Calculated properties

| crystal | space group | system | functional | remark | result | experimental value |
|---|---|---|---|---|---|---|
| HfTiO4 | I41md | - | SevenNet-l3i5 (machine-learned potential) | - | Debye temperature from elastic constants 545.3 K | - |
| Ag3Al4 | R-3m | (11-20) surface plane, 7.4 Å thin film | EAM (force field) | - | surface energy 1.09 J/m^2 | - |
| La3Cu | Imm2 | (100) surface plane, 9.0 Å thin film | r2SCAN+SOC | doubtful: it includes the strain energy of another functional's geometry | surface energy 0.91 J/m^2 | - |
| NaSrBi | P-62m | - | GGA-PBEsol | without LO-TO splitting | highest Γ-point phonon frequency 192 cm⁻¹ | - |
| ZrTiB4 | P6/mmm | (11-20) surface, 6.2 Å film | HSE12s | - | calculated VBM–CBM gap 0.00 eV | - |
| Sb6SeTe8 | C2/m | - | PET-OMat-S+D3(BJ) (machine-learned potential) | - | bulk modulus B 27 GPa | - |
| CaPtGeSi2 | I4mm | (100) surface plane, 10.7 Å thin film | MACE-MPA-0 (machine-learned potential) | - | surface energy 0.82 J/m^2 | - |
| lanthanum aluminum germanide | P63/mmc | substitutional In impurity at the Al site (In_Al), substituted fraction x = 1/12 | r2SCAN meta-GGA | - | substitution energy 0.33 eV | - |
| BaIr2Ga3 | Cmcm | substitutional Al impurity at the Ga site (Al_Ga) (6-fold site), substituted fraction x = 1/12 | r2SCAN meta-GGA | - | mean density of states in a window of roughly ±0.4 eV centred on EF 0.406 states/eV per atom | - |
| K3H2F | Immm | - | SevenNet-l3i5 (machine-learned potential) | - | minimum optical phonon frequency ω_min at the Γ point (imaginary modes negative) 96.01 cm⁻¹ | - |
| ScPtGa | P31m | - | r2SCAN meta-GGA | - | mean density of states in a window of roughly ±0.4 eV centred on EF 0.550 states/eV per atom | - |
| ScMoC2 | P63/mmc | (11-20) surface plane, 7.8 Å thin film | mBEEF | doubtful: it includes the strain energy of another functional's geometry | surface energy 2.55 J/m^2 | - |
| LiCu2AgCl4 | I-4 | - | HSE06 hybrid DFT | - | formation energy from the elements -0.95 eV atom⁻¹ | - |
| InGaAl2P4 | I-42m | (100) surface, 8.4 Å film | GGA-PBEsol | - | ionization potential (IP) 5.37 eV | - |
| TaNb9 | P4/mmm | - | AM05 | - | mean density of states in a window of roughly ±0.2 eV centred on EF 1.524 states/eV per atom | - |
| BaAg2SnS3Se | P1 | P substituting for Se, 1 in 4 | HSE06 hybrid DFT | - | calculated maximum bandgap in the neighbourhood of the Fermi energy 1.108 eV; calculated occupied-unoccupied gap 0.000 eV | - |
| YSc2Sb3 | I4/mmm | (100) surface plane, 6.3 Å thin film | r2SCAN+SOC | doubtful | mean density of states in a window of roughly ±0.2 eV centred on EF 0.429 states/eV per atom | - |
| Al2SnO5 | Cmcm | neutral Al-site vacancy (V_Al), 48-atom supercell, elemental reference states | HSE06 hybrid DFT | - | formation energy E_f 12.93 eV | - |
| GaAl5Sb6 | R3 | neutral Sb on the Ga site (Sb_Ga), 48 atoms per supercell | r2SCAN meta-GGA | - | calculated maximum bandgap in the neighbourhood of the Fermi energy 0.552 eV; calculated occupied-unoccupied gap 0.552 eV | - |
| PtNiAl3 | P3m1 | - | r2SCAN meta-GGA | - | V/N 14.8 A^3/atom | - |
| tetragonal chromium monoboride | - | - | r2SCAN meta-GGA | - | a-axis lattice constant 2.903 Å; c 15.60 Å; density ρ 6.346 g/cm³; average distance from each atom to its closest neighbor 1.959 Å; average bond length from Cr to its 7 closest atoms 2.175 Å | a = 2.94, c = 15.72 Å (MoB type (low-temperature modification)), density = 6.14 g/cm³ (tetragonal, theoretical density) |
| Ti5Se8 | C2/m | substitutional S impurity at the Se site (S_Se) (site 3 of 3), substituted fraction x = 1/16 | GGA-PBEsol | - | substitution energy -0.46 eV | - |
| Ba2Zr3O8 | C2/m | - | HSE06 hybrid DFT | - | V/N 16.5 A^3/atom | - |
| Y4CoPd | C2/c | - | r2SCAN meta-GGA | - | smallest interatomic separation 2.693 Å | - |
| Y4ZnAl3 | P4/mmm | substitutional Hf impurity at the Y site (Hf_Y) (next to 4 Al and 4 Zn), Hf doping level: 25% | r2SCAN meta-GGA | - | a-axis lattice constant 3.463 Å; c 14.57 Å; ⟨dNN⟩ (dopant site, 8-fold coordination) 2.886 Å; per-atom volume change ΔV/V0 -5.947 % | - |
| Cs2NaFeBr6 | I4/mmm | neutral interstitial Na (Na_i), 30 atoms per supercell | r2SCAN meta-GGA | not the ground state | total magnetization of the cell 14 Bohr magnetons; largest single-site spin moment (m_max) 3.956 Bohr magnetons | - |
| Cd6SSe4Te | C2 | - | r2SCAN meta-GGA | - | calculated Eg^dir 1.040 eV | - |
| Ti4AgCu3Al4 | Amm2 | neutral Cu vacancy (site 2 of 2), 36-atom cell, from the pure elements | HSE06 hybrid DFT | doubtful: it includes the strain energy of another functional's geometry | formation energy E_f 1.49 eV | - |
| LaFeAl4 | Pmma | substitutional Zn impurity at the Al site (Zn_Al) (next to 6 Al, 2 Fe and 4 La), substituted fraction x = 1/16 | optPBE-vdW | - | mean density of states in a window of roughly ±0.4 eV centred on EF 0.636 states/eV per atom | - |
| FrOsF6 | R-3 | - | BEEF-vdW | - | largest single-site spin moment (m_max) 2.214 Bohr magnetons | - |
| MgPtO3 | R3c | (11-20) surface, 7.7 Å film | r2SCAN meta-GGA | - | ionization potential (IP) 6.26 eV | - |
| W2CoNi | C2/m | (010) surface, 8.3 Å film | DFT-LDA | - | mean density of states in a window of roughly ±0.2 eV centred on EF 1.253 states/eV per atom | - |